We ran HISS on a (11-20)-oriented Ta3AsP2 surface (P-6m2, No. 187) (6.6 Å slab) and found that its CBM depth below vacuum is 4.30 eV.